First-principles data

Within TASK, a single oxygen vacancy near the interface between (100)-oriented orthorhombic HfO$_{2}$ and the amorphous SiO$_{2}$ beneath it (depth 0.7 Å in o-HfO$_{2}$ (from interface 1), 2-fold Hf-coordinated site) (remark: one site in one model; shallow levels aren't counted; a lower state of another sort isn't counted) is found to have a stable charge with the Fermi level at the VBM of orthorhombic HfO2 of 2 e and a stable charge with the Fermi level at the CBM of orthorhombic HfO2 of 0.00 e.